When one H2 molecule on free-standing graphene with a four-atom hole (one C and its three neighbours) is calculated with transition-state theory on RPBE-D3(0) on r2SCAN+rVV10 geometries (remark: not checked against measurements; rough, by a factor of ten or more; no tunnelling), the log10(k/s⁻¹) for crossing the permeation barrier, per pore, from the gas at 1 bar and 25 °C is -16.7 and the log10(k/s⁻¹) for crossing the permeation barrier, per pore, from the gas at 1 bar and 400 °C is -3.8.
When single F atom on free-standing 1L h-BN with a 21.8° 5–7 tilt grain boundary and B–B bonds (the two faces of the relaxed defect are inequivalent, one labelled upper) is calculated with transition-state theory on r2SCAN+rVV10 (remark: not checked against measurements; bonds of the sheet break open; rough, by a factor of ten or more; no tunnelling), the lg k (s⁻¹) for through-sheet crossing from the site reached on landing from above, 25 °C is -44.2, the log10 of the prefactor for crossing the barrier through the sheet in s⁻¹ (from where it lands from above, 25 °C) is 12.1, the lg k (s⁻¹) for through-sheet crossing from the site reached on landing from above, 400 °C is -12.7 and the log10 of the prefactor for crossing the barrier through the sheet in s⁻¹ (from where it lands from above, 400 °C) is 12.3.
We ran transition-state theory on RPBE-D3(0) on r2SCAN+rVV10 geometries on single Ne atom on free-standing 1H-MoS2 (monolayer), two S vacancies, one per face, at the shortest possible distance (remark: not checked against measurements; bonds of the sheet break open; assumes that the spin changes freely; rough, by a factor of ten or more; no tunnelling) and found that its log10(k/s⁻¹) for crossing the permeation barrier, per pore, from the gas at 1 bar and 25 °C is -110.3 and its log10(k/s⁻¹) for crossing the permeation barrier, per pore, from the gas at 1 bar and 400 °C is -45.4.
We ran transition-state theory on rev-vdW-DF2 on r2SCAN+rVV10 geometries on one Ne atom on free-standing monolayer 1H-WS2 with a vacancy of one W and three of its S neighbours (cut from the upper face) (remark: not checked against measurements; the defect has reconstructed, with an atom moved to another site; rough, by a factor of ten or more; no tunnelling) and found that its log10(k/s⁻¹) for crossing the permeation barrier, per pore, from the gas at 1 bar and 25 °C is -37.7 and its log10(k/s⁻¹) for crossing the permeation barrier, per pore, from the gas at 1 bar and 400 °C is -13.2.